Calculated properties

At the r²SCAN+rVV10 level, a surface Al atom (bonded to 6 Ru and 3 Al, and to Cl of the adsorbate; level with the adsorbate-free surface's top heavy atom) beside reacted HCl (split into Cl (on Al and Ru) and H (on Ru)) on pristine RuAl (110) facet (coverage 1.00 × 10¹⁴ cm⁻²) (remark: other products may be lower) shows a shortest Al–Ru bond length of 2.54 Å, a largest bonded Al–Ru distance of 2.68 Å, a minimum Al–Al bond length of 2.90 Å, a longest Al–Al bond of 2.97 Å and an Al–Cl bond length to the adsorbate of 2.42 Å.